Computed values

hybrid DFT (HSE06) predicts that Ga₄Co₃Mn in P4/mmm, #123 (+3% uniaxial strain along [001], other dimensions held) has a calculated band gap of 0.00 eV.
hybrid DFT (HSE06) gives B₄P₂AsSb in Amm2, #38 a calculated band gap of 1.29 eV.